monoclinic Ge2PN3 (No. 4) was studied in SCAN+rVV10 (remark: doubtful), where its mean electron mass equals 0.61 electron masses.

tetragonal KRb3Sr4Bi3As (No. 107) was studied in optPBE-vdW, where its mean electron mass equals 0.17 electron masses.

ScWN3 (Pm) was studied in DFT (PBEsol), where its mean electron mass equals 0.23 electron masses.

triclinic Na3LuBrCl5 (No. 1) was studied in DFT (r2SCAN) (remark: doubtful), where its mean electron mass equals 0.44 electron masses.

Within DFT (PBEsol), tetragonal KRbLiVTe4 (No. 82) is found to have a mean electron mass of 1.08 electron masses.

tetragonal Al3BN2P2 (No. 115) was studied in AM05 (remark: doubtful: the gap is so narrow that the bands may be inverted), where its mean electron mass equals 0.37 electron masses.

cubic GaNbO4 (No. 216) was studied in hybrid DFT (HSE06), where its mean electron mass equals 0.77 electron masses.

Within DFT (r2SCAN), rhombohedral Cs3Ga3Sb2AsH3 (No. 146) is found to have a mean electron mass of 0.09 electron masses.

Within DFT (r2SCAN), PoTeSe4 (C2) is found to have a mean electron mass of 0.14 electron masses.

Within DFT (PBEsol), monoclinic CsAgLi2Sn2S4 (No. 8) (remark: doubtful) is found to have a mean electron mass of 0.82 electron masses.

Within WC, rhombohedral Rb2SrSe2O8 (No. 166) is found to have a mean electron mass of 0.53 electron masses.

orthorhombic ordered MgS0.2Se0.8 (No. 71) was studied in DFT (PBEsol) (remark: doubtful), where its mean electron mass equals 0.29 electron masses.

Within DFT (r2SCAN), monoclinic ordered Mg0.5Hg0.25Zn0.25Te0.25S0.75 (No. 8) is found to have a mean electron mass of 0.20 electron masses.

rhombohedral CsAg2RhF6 (No. 148) was studied in TASK, where its mean electron mass equals 2.97 electron masses.

Within r2SCAN+D3(BJ), InGa5Se5S (Cm) is found to have a mean electron mass of 0.15 electron masses.

Within r2SCAN+D3(BJ)-ATM, orthorhombic Sn2OFBr (No. 67) is found to have a mean electron mass of 0.33 electron masses.